| Crystal | Symmetry | Case | Theory | Remark | Result | observed |
|---|---|---|---|---|---|---|
| Li2SrNb2O7 | I4/mmm | +3% biaxial strain in the (001) plane, other dimensions held | DFT-PBEsol | - | mean NN distance 2.057 Å; minimum distance from Sr to its nearest neighbors 2.774 Å; maximum first-shell bond length around strontium 2.875 Å | - |
| C15 ScAl2 | Fd-3m | - | DFT-PBE | - | atomic volume 18 Å^3/atom | - |
| Sn2SiGeO8 | #47 | -1% equibiaxial strain in (001) | HSE06@PBE | - | calculated energy band gap 3.1 eV | - |
| GaAlBi2 | #156 | -4.5% uniaxial deformation along [0001] | PET-OMat-S (machine-learned potential) | - | atomic volume 33 Å^3/atom | - |
| NaCrVO5 | Pmn21 | - | PBE+U | - | atomic volume 13 Å^3/atom | - |
| W2SSe3 | #156 | -0.75% uniaxial deformation along [1-100] | r2SCAN+D3(BJ) | - | ΔE vs. the undeformed cell 0.716 meV/atom; applied uniaxial stress (σ > 0 for tension) -1.560 GPa | - |
| HgTe | P63/mmc | - | PBE+D3(BJ) | doubtful: it includes the strain energy of another functional's geometry | energy difference ΔE with respect to the P3221 phase 128.1 meV/atom | - |
| MnFePt2Ni4 | #47 | - | DFT (r2SCAN) | - | D(E) averaged from about 0.2 eV below to about 0.2 eV above EF 0.438 states/eV per atom; spin polarization near the Fermi level -31.62 %; maximum spin magnetic moment on a single atom 3.835 Bohr magnetons | - |
| HfVS3Se | - | sheet, on the lattice of HfSnS3Se | DFT (LDA) | doubtful | vacuum work function 6.0 eV | - |
| 15R-ZnS | R3m | -3.6% uniaxial strain along [11-20] | DFT-PBEsol | - | a-axis length 3.795 Å; unit-cell parameter c 46.79 Å; crystallographic density Dx 4.271 g/cm³; mean NN distance 2.305 Å; minimum distance from S to its nearest neighbors 2.304 Å; maximum first-shell bond length around sulfur 2.319 Å | unstrained ZnS (15R, R3m): a = 3.82, c = 46.8 Å (hexagonal axes); unstrained ZnS (phase not stated): density = 4.09 g/cm³ (Irtran 2) |
| LiPtInGa | #216 | - | WC | - | D(E) averaged from about 0.2 eV below to about 0.2 eV above EF 0.229 states/eV per atom; average vF 10.87 10⁵ m/s | - |
| VW2CN2 | #38 | - | DFT-PBEsol | - | a-axis length 2.780 Å; b-axis length 2.842 Å; unit-cell parameter c 14.66 Å; crystallographic density Dx 13.15 g/cm³; mean NN distance 2.133 Å | - |